First-principles data

With vdW-DF-cx, we obtain for In3Ag5 [Amm2] (remark: doubtful: it includes the strain energy of another functional's geometry) an E_f of 0.0 eV per atom.
With HSE06 hybrid DFT, we obtain for RhCoPt2 [R-3m] (remark: doubtful: it includes the strain energy of another functional's geometry) an E_f of -0.2 eV per atom.
With HSE06 hybrid DFT, we obtain for Sn2SbSe4 [Fdd2] (remark: doubtful: it includes the strain energy of another functional's geometry) an E_f of -0.3 eV per atom.
Calculations on KSn2S4 [Cm] with r2SCAN meta-GGA yield an E_f of -0.8 eV per atom.
With PET-OMAD-S (machine-learned potential), we obtain for In7P6As [R3m] an E_f of -0.2 eV per atom.
With PET-OMAD-S (machine-learned potential), we obtain for Sc4TiIr5 [P4/mmm] an E_f of -1.0 eV per atom.
Calculations on PtNb2Se6 [C2/m] with rev-vdW-DF2 (remark: doubtful: it includes the strain energy of another functional's geometry) yield an E_f of -0.7 eV per atom.
Calculations on Mg3IrAu2 [P4/mmm] with r2SCAN meta-GGA yield an E_f of -0.5 eV per atom.
With SOGGA, we obtain for CoPSe [Pbca] an E_f of -0.6 eV per atom.
Calculations on InSbTe2 [R-3m] with HSE06 hybrid DFT yield an E_f of -0.2 eV per atom.
With r2SCAN meta-GGA, we obtain for ordered Mg1.5Zn0.25Cd0.25IrSi [Cm] an E_f of -0.6 eV per atom.
With r2SCAN+D3(BJ), we obtain for La2SnO5 [Pbam] (remark: doubtful: it includes the strain energy of another functional's geometry) an E_f of -3.1 eV per atom.
With SevenNet-0 (machine-learned potential), we obtain for NaAlSn2O6 [R3] an E_f of -2.0 eV per atom.
With PET-OMat-S (machine-learned potential), we obtain for Rb2HgGeSe4 [I-4] an E_f of -0.7 eV per atom.
With HSE06 hybrid DFT, we obtain for Cs2Bi2O5 [P1] an E_f of -1.2 eV per atom.
Calculations on DyY2PdIn5 [Amm2] with DFT (PBEsol) yield an E_f of -0.6 eV per atom.
Calculations on MgAlFe2Ni4C2 [I4/mmm] with r2SCAN meta-GGA (remark: doubtful: a missing or small moment may come from starting with too little spin, or none) yield an E_f of -0.1 eV per atom.
With HSE06 hybrid DFT, we obtain for Ga3Al2N2P3 [Cm] (remark: doubtful: it includes the strain energy of another functional's geometry) an E_f of -0.5 eV per atom.
Calculations on AgCuAu2Sn2 [Cmme] with DFT-LDA (remark: doubtful: it includes the strain energy of another functional's geometry) yield an E_f of 0.0 eV per atom.
Calculations on Sb16TeSe5 [P2/m] with PET-OMAD-S (machine-learned potential) (remark: doubtful: it includes the strain energy of another functional's geometry) yield an E_f of -0.1 eV per atom.
With r2SCAN+SOC, we obtain for TaTiSi [P4/mbm] an E_f of -0.7 eV per atom.
Calculations on CdInSbS [R3m] with r2SCAN meta-GGA yield an E_f of -0.5 eV per atom.
With DFT-LDA, we obtain for ScNi2Ge3 [I4/mmm] (remark: doubtful: it includes the strain energy of another functional's geometry) an E_f of -0.5 eV per atom.
Calculations on PdNi2Zn3 [P4/mmm] with r2SCAN meta-GGA yield an E_f of -0.3 eV per atom.
Calculations on LaY2Fe8Ni [R3m] with r2SCAN meta-GGA yield an E_f of 0.0 eV per atom.
With HSE06 hybrid DFT, we obtain for Tl2Cu2SnSe4 [Fmm2] an E_f of -0.4 eV per atom.
Calculations on Zr2Ni2GaSb [I-42d] with DFT-LDA (remark: doubtful: it includes the strain energy of another functional's geometry) yield an E_f of -0.7 eV per atom.
With optB88-vdW, we obtain for an atomically thin sheet of Bi3SbGa2Te9 [Cm] (thickness 1 layer) (remark: doubtful: it includes the strain energy of another functional's geometry) an E_f of -0.1 eV per atom.
Calculations on La3SbO3 [C2/m] with MACE-MPA-0+D3(BJ) (machine-learned potential) yield an E_f of -3.0 eV per atom.
Calculations on Ag2In3Sn3 [C222] with AM05 (remark: doubtful: it includes the strain energy of another functional's geometry) yield an E_f of 0.1 eV per atom.
Calculations on InGa2S4 [Pm] with PET-OMat-S (machine-learned potential) (remark: doubtful: it includes the strain energy of another functional's geometry) yield an E_f of -0.5 eV per atom.
With HSE06 hybrid DFT, we obtain for BaInSb [Pnma] (remark: doubtful: it includes the strain energy of another functional's geometry) an E_f of -0.9 eV per atom.